Calculations on gaseous W(CO)2(N2)⁺ (quartet, cation of: dicarbonyl(dinitrogen)tungsten) with ωB97X-D3(BJ) yield a Hirshfeld charge of the tungsten atom of 0.57 e, a lowest net charge of one carbonyl ligand from Hirshfeld population analysis of 0.09 e, a most positive carbonyl ligand charge (Hirshfeld) of 0.12 e, a Hirshfeld charge on the dinitrogen ligand of 0.21 e, a spin population (Hirshfeld) of the tungsten atom of 2.58 and a minimum stockholder (Hirshfeld) spin population summed over C and O of one carbonyl ligand of 0.16.
With rev-vdW-DF2 on r2SCAN+rVV10 geometries, we obtain for one H2O molecule on free-standing monolayer h-BN with a divacancy (remark: r2SCAN+rVV10 missed its lab check on the few such cases measured; the molecule can also react with the sheet) a physical adsorption energy (negative = energetically favorable) of -0.215 eV.
Calculations on a recoiling Si atom in Si3N4 (β-Si3N4 structure, bonded to 4 N, 182-atom cell at 0 K, kicked about 3° off [11-20], 25° from pointing at a bonded neighbour, on a line that passes 0.7 Å from the N atom 1.6 Å ahead) with r2SCAN molecular dynamics yield a largest single-atom E_kin excluding the struck atom, following a recoil of 39.1 eV of 13.4 eV and a largest single-atom E_kin excluding the struck atom, following a recoil of 42.8 eV of 14.7 eV.
With r2SCAN meta-GGA, we obtain for interstitial C at the metastable form of the coincidence interface of tetragonal MoSi2(110) with O-terminated α-quartz SiO2(0001) (ground-state interstitial site, one solute per 1.59 nm² of interface, 9:7 surface-cell match, rotation angle 19°, SiO₂ under 4.4% and 4% in-plane strain) (remark: not checked against measurements; an idealized interface, with no sites tried inside the SiO2; the partner has distorted; the clean interface may be only metastable; may not be fully relaxed; the host has moments that may be an artifact) a segregation energy relative to an interstitial site in bulk MoSi₂ (negative = favourable) of -4.72 eV.